Calculations on an O atom (bonded to 3 In and 1 Zn; 2.78 Å from the defect) at an O vacancy holding one H (charge -1; as H on metal; the missing O was bonded to 3 In; nearest metals In at 1.9 Å, In at 2.0 Å, In at 2.2 Å, Zn at 3.0 Å and In at 3.1 Å) in amorphous InGaZnO4 with HSE06 on r²SCAN geometries (remark: such values missed their lab check; a learned potential made the glass; it may ionize in a larger cell; metals trap two of the electrons, and in HSE06 such forms are almost never as stable as charge +1; the sign means little, as η is near 1) yield a ¹⁷O quadrupole coupling constant (C_Q) of -1.96 MHz.